Computed values

KHgTlTe in F-43m / r²SCAN+rVV10 / mean Bader basin volume (K): 20.3 Å³ / mean Bader basin volume (Hg): 34.6 Å³ / mean Bader basin volume (Tl): 31.0 Å³ / mean Bader basin volume (Te): 44.8 Å³
PuPtIn in P-62m / DFT-r2SCAN / mean Bader basin volume (Pu): 21.3 Å³ / mean Bader basin volume (Pt): 25.7 Å³ / mean Bader basin volume (In): 20.3 Å³
YScRuO6 in P-31c / DFT-r2SCAN / mean Bader basin volume (Y): 12.8 Å³ / mean Bader basin volume (Sc): 8.3 Å³ / mean Bader basin volume (Ru): 9.2 Å³ / mean Bader basin volume (O): 13.8 Å³
RhSe in Cmcm / r²SCAN+rVV10 / mean Bader basin volume (Rh): 17.4 Å³ / mean Bader basin volume (Se): 25.0 Å³